First-principles data

formula, space group, case, method, remark, highest phonon wavenumber at q = 0 (without LO–TO splitting) [1/cm]
Sc2Pd2CuAu, Amm2, -, DFT-r2SCAN, without LO-TO splitting, 249
RbK5P2, P3m1, (0001)-plane biaxial strain: -0.75%, DFT-PBEsol, without LO-TO splitting, 167